Calculations on the reaction H2O2 + Si(OH)3(OSiH3) → Si(OH)3(OOH) + SiH3(OH) in aqueous solution (1 molar in pure water, molecules treated as undissociated, explicit solvent omitted) with DLPNO-CCSD(T)/CBS//B3LYP-D4 plus ωB97M-V/SMD solvation (remark: checked against only a few measurements) yield a Gibbs energy of reaction at 25 °C of 29.8 kJ/mol.

Calculations on the reaction H2O2 + SiH2(OH)(SbH2) → H2O + SiH2(OH)(OSbH2) in aqueous solution (1 molar in pure water, molecules treated as undissociated, explicit solvent omitted) with PBE0-D3(BJ)/SMD//B3LYP-D4 (remark: checked against only a few measurements) yield a Gibbs energy of reaction at 25 °C of -401.0 kJ/mol.